First-principles data

According to PET-MAD-S 1.6 (machine-learned potential), Mg3Zr3Sc (Cmcm) has a shear modulus (Hill average) of 17.36 GPa, a Young's modulus (Hill average) of 46.80 GPa, a highest zone-centre vibration of the computed cell of 240.9 cm⁻¹, a Poisson's ratio (Hill average) of 0.348, a longitudinal speed of sound in a polycrystal of 4.315 km/s and a transverse speed of sound in a polycrystal of 2.085 km/s. According to SevenNet-0 (machine-learned potential), Sc3RhGaAl2Sn2 (Amm2) has a shear modulus (Hill average) of 16.15 GPa, a Young's modulus (Hill average) of 44.96 GPa, a highest zone-centre vibration of the computed cell of 320.7 cm⁻¹, a Poisson's ratio (Hill average) of 0.392, a longitudinal speed of sound in a polycrystal of 4.043 km/s and a transverse speed of sound in a polycrystal of 1.702 km/s. At the SevenNet-l3i5 (machine-learned potential) level, YZrTiNi9 (R3m) shows a shear modulus (Hill average) of 59.03 GPa, a Young's modulus (Hill average) of 159.0 GPa, a highest zone-centre vibration of the computed cell of 344.1 cm⁻¹, an energy of mixing from YZr2Ni9 and YTi2Ni9 in the R-3m structure of 4.797 meV/atom, a Poisson's ratio (Hill average) of 0.347 and a longitudinal speed of sound in a polycrystal of 5.668 km/s. According to DFT-PBEsol, MgBeHg4S6 (Cm) has a shear modulus (Hill average) of 20.17 GPa, a Young's modulus (Hill average) of 54.71 GPa, a highest zone-centre vibration of the computed cell of 512.9 cm⁻¹, an energy of mixing from MgHg2S3 and BeHg2S3 in the Cmc21 structure of 7.917 meV/atom, a Poisson's ratio (Hill average) of 0.356 and a longitudinal speed of sound in a polycrystal of 3.783 km/s. According to PET-OMat-S+D3(BJ) (machine-learned potential), HfZr4PtS12 (C2/m) has a shear modulus (Hill average) of 21.54 GPa, a Young's modulus (Hill average) of 54.80 GPa, a highest zone-centre vibration of the computed cell of 335.6 cm⁻¹, an energy of mixing from Zr2PtS6 and HfZr2S6 in the P-31m structure of 2.690 meV/atom and a Poisson's ratio (Hill average) of 0.272. According to PET-OMat-S (machine-learned potential), Ta2Te3 (P21/m) (remark: doubtful: it relaxed to a cell whose proportions differ from the given one's by over 8%) has a shear modulus (Hill average) of 12.08 GPa, a Young's modulus (Hill average) of 29.46 GPa, a highest zone-centre vibration of the computed cell of 222.1 cm⁻¹, a Poisson's ratio (Hill average) of 0.219, a longitudinal speed of sound in a polycrystal of 1.996 km/s and a transverse speed of sound in a polycrystal of 1.198 km/s. At the DFT-PBEsol level, Ca2BiAsO6 (Cmc21) shows a shear modulus (Hill average) of 31.94 GPa, a Young's modulus (Hill average) of 83.50 GPa, a Poisson's ratio (Hill average) of 0.307, a longitudinal speed of sound in a polycrystal of 4.677 km/s, a transverse speed of sound in a polycrystal of 2.466 km/s and an elastic Debye temperature of 336.3 K. At the SevenNet-0 (machine-learned potential) level, CaLa2RhS4O2 (P-1) shows a shear modulus (Hill average) of 23.38 GPa, a Young's modulus (Hill average) of 62.46 GPa, a highest zone-centre vibration of the computed cell of 414.7 cm⁻¹, a Poisson's ratio (Hill average) of 0.336, a longitudinal speed of sound in a polycrystal of 4.377 km/s and a transverse speed of sound in a polycrystal of 2.177 km/s. At the EAM (force field) level, MgPt4Ni2Pd2 (Imm2) shows a shear modulus (Hill average) of 57.16 GPa, a Young's modulus (Hill average) of 156.5 GPa, a highest zone-centre vibration of the computed cell of 389.3 cm⁻¹, an energy of mixing from MgPt4Pd4 and MgPt4Ni4 in the I4/mmm structure of 10.76 meV/atom, a Poisson's ratio (Hill average) of 0.369 and a longitudinal speed of sound in a polycrystal of 4.363 km/s. According to SevenNet-0 (machine-learned potential), Ga3AlP2As2 (Fmm2) has a shear modulus (Hill average) of 31.51 GPa, a Young's modulus (Hill average) of 82.38 GPa, a Poisson's ratio (Hill average) of 0.307, a Vickers hardness (empirical estimate) of 4.758 GPa, a longitudinal speed of sound in a polycrystal of 5.192 km/s and a transverse speed of sound in a polycrystal of 2.740 km/s. According to PET-OMAD-S+D3(BJ) (machine-learned potential), SrCaAuN (Cmcm) has a shear modulus (Hill average) of 37.52 GPa, a Young's modulus (Hill average) of 94.40 GPa, a Poisson's ratio (Hill average) of 0.258, a longitudinal speed of sound in a polycrystal of 4.037 km/s, a transverse speed of sound in a polycrystal of 2.306 km/s and an elastic Debye temperature of 281.4 K. According to EAM (force field), Ta3Cu2 (I4/mmm) has a shear modulus (Hill average) of 42.64 GPa, a Young's modulus (Hill average) of 115.0 GPa, an elastic constant C11 of 146.7 GPa, an elastic constant C12 of 117.8 GPa, an elastic constant C13 of 110.5 GPa and an elastic constant C33 of 170.1 GPa. According to PET-OMat-S (machine-learned potential), strontium metavanadate (C2/c) has a shear modulus (Hill average) of 12.12 GPa, a Young's modulus (Hill average) of 31.90 GPa, a Poisson's ratio (Hill average) of 0.316, a longitudinal speed of sound in a polycrystal of 4.000 km/s, a transverse speed of sound in a polycrystal of 2.076 km/s and an elastic Debye temperature of 260.5 K. According to PET-OMAD-S (machine-learned potential), Zr8Ga4BC3 (R-3m) has a shear modulus (Hill average) of 72.14 GPa, a Young's modulus (Hill average) of 179.9 GPa, an elastic constant C11 of 243.7 GPa, an elastic constant C12 of 55.97 GPa, an elastic constant C13 of 80.47 GPa and an elastic constant C33 of 158.6 GPa. At the PET-MAD-S 1.6+D3(BJ) (machine-learned potential) level, Ba2TeH2 (I4/mmm) shows a shear modulus (Hill average) of 22.33 GPa, a Young's modulus (Hill average) of 54.95 GPa, a Poisson's ratio (Hill average) of 0.230, a longitudinal speed of sound in a polycrystal of 3.531 km/s, a transverse speed of sound in a polycrystal of 2.090 km/s and an elastic Debye temperature of 231.9 K. At the PET-OMat-S (machine-learned potential) level, TiRh2Fe (C2/m) shows a shear modulus (Hill average) of 83.71 GPa, a Young's modulus (Hill average) of 214.8 GPa, an elastic constant C11 of 226.5 GPa, an elastic constant C12 of 106.6 GPa, an elastic constant C13 of 138.2 GPa and an elastic constant C33 of 288.9 GPa. At the PET-MAD-S 1.6 (machine-learned potential) level, RbK2P (Fm-3m) shows a shear modulus (Hill average) of 6.78 GPa, a Young's modulus (Hill average) of 18.11 GPa, an elastic constant C11 of 21.88 GPa, an elastic constant C12 of 16.56 GPa, an elastic constant C44 of 12.44 GPa and a Poisson's ratio (Hill average) of 0.335. At the DFT-PBEsol level, Cu2ZnIn2Se4S (Cm) shows a shear modulus (Hill average) of 24.36 GPa, a Young's modulus (Hill average) of 64.98 GPa, a highest zone-centre vibration of the computed cell of 302.9 cm⁻¹, an energy of mixing from Cu2ZnIn2Se5 and Cu2ZnIn2S5 in the Cm structure of 2.261 meV/atom, a Poisson's ratio (Hill average) of 0.334 and a longitudinal speed of sound in a polycrystal of 4.195 km/s. According to DFT-PBEsol, AlSiO3 (P-31m) has a shear modulus (Hill average) of 89.02 GPa, a Young's modulus (Hill average) of 224.5 GPa, an elastic constant C11 of 358.0 GPa, an elastic constant C12 of 95.83 GPa, an elastic constant C13 of 73.42 GPa and an elastic constant C33 of 239.7 GPa. According to MACE-MPA-0 (machine-learned potential), Li2Sn3PbCl10 (P1) has a shear modulus (Hill average) of 4.26 GPa, a Young's modulus (Hill average) of 11.06 GPa, a highest zone-centre vibration of the computed cell of 308.7 cm⁻¹, a Poisson's ratio (Hill average) of 0.299, a longitudinal speed of sound in a polycrystal of 2.158 km/s and a transverse speed of sound in a polycrystal of 1.155 km/s. At the EAM (force field) level, Co2Ag3Cu (P3m1) shows a shear modulus (Hill average) of 41.22 GPa, a Young's modulus (Hill average) of 111.9 GPa, an elastic constant C11 of 195.9 GPa, an elastic constant C12 of 115.6 GPa, an elastic constant C13 of 87.53 GPa and an elastic constant C33 of 200.6 GPa. According to DFT-r2SCAN, ordered Mg0.5Cd0.5Te0.5S0.5 (Cm) has a shear modulus (Hill average) of 16.00 GPa, a Young's modulus (Hill average) of 43.19 GPa, an energy of mixing from MgCdTe2 and MgCdS2 in the Cm structure of 51.45 meV/atom, a Poisson's ratio (Hill average) of 0.350, a longitudinal speed of sound in a polycrystal of 4.033 km/s and a transverse speed of sound in a polycrystal of 1.938 km/s. According to PET-OMat-S (machine-learned potential), RhGaSb (F-43m) has a shear modulus (Hill average) of 27.86 GPa, a Young's modulus (Hill average) of 76.72 GPa, an elastic constant C11 of 141.3 GPa, an elastic constant C12 of 84.83 GPa, an elastic constant C44 of 27.60 GPa and a Poisson's ratio (Hill average) of 0.377. According to PET-OMAD-S (machine-learned potential), Mg2Zn3S3Te2 (R3m) has a shear modulus (Hill average) of 9.51 GPa, a Young's modulus (Hill average) of 26.95 GPa, an elastic constant C11 of 87.09 GPa, an elastic constant C12 of 44.34 GPa, an elastic constant C13 of 33.74 GPa and an elastic constant C33 of 91.20 GPa. According to DFT-HSE06, Ti3Fe5RuSi3 (Imm2) has a shear modulus (Hill average) of 182.5 GPa, a Young's modulus (Hill average) of 443.8 GPa, a Poisson's ratio (Hill average) of 0.216, a longitudinal speed of sound in a polycrystal of 8.294 km/s, a transverse speed of sound in a polycrystal of 4.992 km/s and an elastic Debye temperature of 728.4 K. At the DFT-PBEsol level, K2SeSO8 (P1) shows a shear modulus (Hill average) of 9.02 GPa, a Young's modulus (Hill average) of 22.91 GPa, a highest zone-centre vibration of the computed cell of 1220 cm⁻¹, an energy of mixing from KSO4 and KSeO4 in the P-1 structure of 2.330 meV/atom, a Poisson's ratio (Hill average) of 0.270 and a longitudinal speed of sound in a polycrystal of 3.288 km/s. According to PET-MAD-S 1.6+D3(BJ) (machine-learned potential), SrBe2P2 (I4/mmm) has a shear modulus (Hill average) of 49.73 GPa, a Young's modulus (Hill average) of 122.0 GPa, an elastic constant C11 of 191.5 GPa, an elastic constant C12 of 10.09 GPa, an elastic constant C13 of 34.59 GPa and an elastic constant C33 of 131.9 GPa. According to PET-OMat-S (machine-learned potential), CuHg2AlTe3Se (Pc) has a shear modulus (Hill average) of 16.94 GPa, a Young's modulus (Hill average) of 44.79 GPa, a highest zone-centre vibration of the computed cell of 312.4 cm⁻¹, an energy of mixing from CuHg2AlTe4 and CuHg2AlSe4 in the Pmn21 structure of 9.522 meV/atom, a Poisson's ratio (Hill average) of 0.323 and a longitudinal speed of sound in a polycrystal of 3.160 km/s. According to DFT-PBEsol, K3AuBr2 (Immm) has a shear modulus (Hill average) of 7.15 GPa, a Young's modulus (Hill average) of 18.39 GPa, a Poisson's ratio (Hill average) of 0.286, a longitudinal speed of sound in a polycrystal of 2.542 km/s, a transverse speed of sound in a polycrystal of 1.393 km/s and an elastic Debye temperature of 140.6 K. According to PET-OMat-S (machine-learned potential), ScMnRuSi2 (I-4m2) has a shear modulus (Hill average) of 62.95 GPa, a Young's modulus (Hill average) of 165.2 GPa, a Poisson's ratio (Hill average) of 0.312, a longitudinal speed of sound in a polycrystal of 6.451 km/s, a transverse speed of sound in a polycrystal of 3.372 km/s and an elastic Debye temperature of 451.2 K. According to PET-OMAD-S (machine-learned potential), PdAu2In (I-4m2) has a shear modulus (Hill average) of 27.87 GPa, a Young's modulus (Hill average) of 78.64 GPa, an elastic constant C11 of 169.8 GPa, an elastic constant C12 of 135.9 GPa, an elastic constant C13 of 134.1 GPa and an elastic constant C33 of 171.4 GPa. According to Stillinger-Weber (force field), Zn2CdHgTe3Se (Cm) has a shear modulus (Hill average) of 20.90 GPa, a Young's modulus (Hill average) of 55.38 GPa, a highest zone-centre vibration of the computed cell of 292.3 cm⁻¹, an energy of mixing from Zn2CdHgSe4 and Zn2CdHgTe4 in the I-42m structure of 5.929 meV/atom, a Poisson's ratio (Hill average) of 0.325 and a longitudinal speed of sound in a polycrystal of 3.551 km/s.